{"compound": "ordered AlAs0.6Sb0.4", "space_group": "R3m", "system": "(11-20) face, 4.1 Å thin film", "method": "HISS+SOC", "remark": "doubtful: it includes the strain energy of another functional's geometry", "surface energy [J/m2]": 0.60}
{"compound": "calcium palladium nickel boride CaPdNi3B", "space_group": "P6/mmm", "system": "Al substitutional on B (Al(B)), 1 out of 6", "method": "PET-OMat-S (machine-learned potential)", "substitution energy [eV]": 1.28}
{"compound": "Sr2Zn3As2O2", "space_group": "I4/mmm", "system": "(100) face, 4.1 Å thin film", "method": "PBEsol", "surface energy [J/m2]": 0.86}
{"compound": "Nb-Fe-Rh compound NbFeRh6", "space_group": "P4/mmm", "system": "Ni substitutional on Fe (Ni(Fe)), 1 out of 4", "method": "MACE-MPA-0 (machine-learned potential)", "substitution energy [eV]": 0.38}